DFT results

[HSE06] Al1 Co2 Si2 (P-3m1, no. 164), substitutional Pt impurity at the Al site (Pt_Al), sublattice concentration 1/6 (remark: doubtful: it includes the strain energy of another functional's geometry): substitution energy = 1.89 eV
[vdW-DF-cx] C1 Mo3 N3 Ta1 (P3m1, no. 156), substitutional Si impurity at the C site (Si_C), sublattice concentration 1/4 (remark: doubtful: it includes the strain energy of another functional's geometry): substitution energy = 3.12 eV
[LDA] Ag1 Ba1 Sb1 Sr1 (F-43m, no. 216), substitutional Ge impurity at the Sb site (Ge_Sb), sublattice concentration 1/8 (remark: doubtful: it includes the strain energy of another functional's geometry): substitution energy = 1.03 eV
[r2SCAN+D3(BJ)] S6 Se2 Sn3 V1 (P2/m, no. 10), substitutional Ga impurity at the Sn site (Ga_Sn) (site 2 of 3), sublattice concentration 1/6: substitution energy = 0.33 eV
[HSE06+D3(BJ)] Mo2 Se8 Ta1 W1 (Imm2, no. 44), substitutional Ga impurity at the Mo site (Ga_Mo), sublattice concentration 1/4 (remark: doubtful: it includes the strain energy of another functional's geometry): substitution energy = 4.23 eV
[PET-OMAD-S (machine-learned potential)] Mo3 S4 Ta1 Te4 (Pm, no. 6), substitutional Sb impurity at the Te site (Sb_Te) (site 3 of 4), sublattice concentration 1/8 (remark: doubtful: it includes the strain energy of another functional's geometry): substitution energy = 0.97 eV
[mBEEF] rock-salt NbC (Fm-3m), Sc substituting for Nb, 1 in 16 (remark: doubtful): substitution energy = -0.63 eV
[HSE06] Cd2 Hg2 S5 Zn1 (F222, no. 22), substitutional Li impurity at the Hg site (Li_Hg), sublattice concentration 1/6: substitution energy = -0.40 eV